DFT results

We ran r2SCAN on H at an interstitial site in amorphous In-Ga-Zn oxide (In:Ga:Zn = 2:2:1 at. ratio) (q = -1, O–H group with O–Zn = 1.99 Å, O–In = 2.26, 2.47 Å, H···O = 2.32 Å to the next O) (remark: a learned potential made the glass; this method's wavenumbers just missed their lab check) and found that its harmonic O–H bond-stretching wavenumber is 3680 cm-1, its O–H bond length is 0.969 angstrom and its Bader net charge on hydrogen is 0.54 e.

We ran PBE0-D3(BJ)//ωB97X-D3(BJ) on the gas-phase dissociative ionization e⁻ + SiH2(NMe2) → SiH(NMe2)⁺ + H + 2 e⁻ (remark: not checked against measurements) and found that its 0 K thermochemical threshold energy is 10.14 eV.